Computed values

amorphous SiO2 with 4.1 OH per nm², reaction [CH3O3S]* + Hf(NMe2)4 → NMe2* + [CH3O3S]Hf(NMe2)3 (Hf(NMe2)4 = tetrakis(dimethylamido)hafnium) at a full inhibitor layer of methanesulfonic acid (bound by MeSO3H + OH* → CH3SO3* + H2O; 3.4 per nm²), 1.45 nm² cell, gas at 10 Pa / transition-state theory on r2SCAN+rVV10 (remark: not checked against measurements; an unconfirmed saddle; one patch of a glass that a learned potential made; the separated products may be too high; the slab has a lower form; with estimated vibrations) / log10 of the net turnover frequency in s⁻¹ at 150 °C, neglecting competing reactions -4.3 / log10 of the net turnover frequency in s⁻¹ at 250 °C, neglecting competing reactions -4.5 / log10 of the net turnover frequency in s⁻¹ at 350 °C, neglecting competing reactions -4.6
bare Cu(111) surface, reaction Ru(EtCp)2 → C14H17Ru* + H* (by C-H scission; Ru(EtCp)2 = bis(ethylcyclopentadienyl)ruthenium) at a full inhibitor layer of 1-hexyne (bound by BuCCH → C6H9* + ½ H2; 6.1 per nm²), at a gas pressure of 10 Pa, in a 1.48 nm² simulation cell / transition-state theory on rev-vdW-DF2//r2SCAN+rVV10 (remark: not checked against measurements; a surface atom is drawn up, over an unknown barrier; from a constrained structure, not a true saddle; the final products' energy is unknown; with estimated vibrations) / log10 of the net turnover frequency in s⁻¹ at 150 °C, neglecting competing reactions -48.1 / log10 of the net turnover frequency in s⁻¹ at 250 °C, neglecting competing reactions -39.0 / log10 of the net turnover frequency in s⁻¹ at 350 °C, neglecting competing reactions -32.8
amorphous Al2O3 with 7.2 OH/nm², reaction GaMe3 → GaMe2* + Me* (GaMe3 = trimethylgallium), at a gas pressure of 10 Pa, in a 1.11 nm² simulation cell / transition-state theory on HSE06-D3(BJ)//r2SCAN+rVV10 (remark: r2SCAN+rVV10 missed its lab check on sticking probabilities; includes a surface proton's move; one patch of a glass that a learned potential made; other bonds change too; the product can fall back, so it assumes a further step that takes 1 s; the slab has a lower form; with estimated vibrations) / log10 of the net turnover frequency in s⁻¹ at 150 °C, neglecting competing reactions -7.4 / log10 of the net turnover frequency in s⁻¹ at 250 °C, neglecting competing reactions -8.0 / log10 of the net turnover frequency in s⁻¹ at 350 °C, neglecting competing reactions -9.0 / log10 of the net turnover frequency in s⁻¹ at 450 °C, neglecting competing reactions -9.8
amorphous HfO2 with 6.7 OH/nm², reaction O-H* + HfCp(NMe2)3 → O-Hf(C5H5)(NMe2)2* + HNMe2 (HfCp(NMe2)3 = (cyclopentadienyl)tris(dimethylamido)hafnium) at a full inhibitor layer of butyl(dimethylamino)dimethylsilane (bound by SiMe2(nBu)(NMe2) + H* → SiC6H15* + C2H7N; 2.5 per nm²), at a gas pressure of 10 Pa, in a 1.19 nm² simulation cell / transition-state theory on rev-vdW-DF2//r2SCAN+rVV10 (remark: not checked against measurements; from a constrained structure, not a true saddle; one patch of a glass that a learned potential made; the final products' energy is unknown; with estimated vibrations) / log10 of the net turnover frequency in s⁻¹ at 150 °C, neglecting competing reactions -77.1 / log10 of the net turnover frequency in s⁻¹ at 250 °C, neglecting competing reactions -63.7 / log10 of the net turnover frequency in s⁻¹ at 350 °C, neglecting competing reactions -54.6
bare W(110), reaction Mo(MeCp)(CO)2(NO) → O* + C8H7MoNO2* (Mo(MeCp)(CO)2(NO) = dicarbonyl(methylcyclopentadienyl)(nitrosyl)molybdenum) at a full inhibitor layer of acetylacetone (enol) (bound by Hacac → C5H7O2* + ½ H2; 2.7 per nm²), less one molecule per cell,, 1.48 nm² cell, gas at 10 Pa / transition-state theory on optB88-vdW//r2SCAN+rVV10 (remark: not checked against measurements; from a constrained structure, not a true saddle; with estimated vibrations) / log10 of the net turnover frequency in s⁻¹ at 150 °C, neglecting competing reactions 4.2 / log10 of the net turnover frequency in s⁻¹ at 250 °C, neglecting competing reactions 4.2 / log10 of the net turnover frequency in s⁻¹ at 350 °C, neglecting competing reactions 4.1
amorphous Si3N4 film surface with NH2 and NH site densities of 4.3 and 4.3 nm⁻², respectively, reaction [C3H6Cl2Si]H* + RuO4 → [C3H6Cl2Si]ORuO2(OH)* at a full inhibitor layer of trichloro(propyl)silane (bound by Si(nPr)Cl3 + H* → SiC3H7Cl2* + HCl; 2.6 per nm²), at a gas pressure of 10 Pa, in a 1.16 nm² simulation cell / transition-state theory on rev-vdW-DF2//r2SCAN+rVV10 (remark: not checked against measurements; its edge-sharing tetrahedra may be unusually reactive; one patch of a glass that a learned potential made; the slab has a lower form; with estimated vibrations) / log10 of the net turnover frequency in s⁻¹ at 150 °C, neglecting competing reactions -8.2 / log10 of the net turnover frequency in s⁻¹ at 250 °C, neglecting competing reactions -6.7 / log10 of the net turnover frequency in s⁻¹ at 350 °C, neglecting competing reactions -7.2
bare Ru(0001) surface, reaction Hf(NMe2)4 → C8H23HfN4* + H* (by C-H scission; Hf(NMe2)4 = tetrakis(dimethylamido)hafnium) at a full inhibitor layer of CF3COOH (bound by CF3COOH → C2O2F3* + ½ H2; 6.3 per nm²), at a gas pressure of 10 Pa, in a 1.57 nm² simulation cell / transition-state theory on r2SCAN+rVV10 (remark: not checked against measurements; a higher saddle may lie on the way; assumes that the H is carried off; other bonds change too; the adsorbed precursor is ionized, so this holds only at about one per cell; the inhibitors move aside, over an unknown barrier; with estimated vibrations) / log10 of the net turnover frequency in s⁻¹ at 150 °C, neglecting competing reactions -27.5 / log10 of the net turnover frequency in s⁻¹ at 250 °C, neglecting competing reactions -23.5 / log10 of the net turnover frequency in s⁻¹ at 350 °C, neglecting competing reactions -20.8
TiN (100), bare, reaction [CH3O]* + Mo(NtBu)2(NMe2)2 → NMe2* + [CH3O]Mo(NtBu)2(NMe2) (Mo(NtBu)2(NMe2)2 = bis(tert-butylimido)bis(dimethylamido)molybdenum) at a full inhibitor layer of trimethoxy(propyl)silane (bound by Si(nPr)(OMe)3 → SiC5H13O2* + CH3O*; 1.7 per nm²), at a gas pressure of 10 Pa, in a 1.78 nm² simulation cell / transition-state theory on r2SCAN+rVV10 (remark: not checked against measurements; a higher saddle may lie on the way; an unconfirmed saddle; its electronic state is in doubt; with estimated vibrations) / log10 of the net turnover frequency in s⁻¹ at 150 °C, neglecting competing reactions -20.5 / log10 of the net turnover frequency in s⁻¹ at 250 °C, neglecting competing reactions -18.0 / log10 of the net turnover frequency in s⁻¹ at 350 °C, neglecting competing reactions -16.2